diffusion of the interstitial O along the coincidence interface of tetragonal WSi2(110) with N-terminated TiN(111) (4:9 coincidence cell, rotation angle 0.2°, TiN strained by 1.2% and 0.4%) was studied in GGA-PBEsol (remark: the same calculation in r2SCAN missed its lab check; an idealized interface; some host atoms leave their sites in the lowest form), where its segregation energy from the same defect in bulk WSi2 (negative if bound) equals -3.83 eV.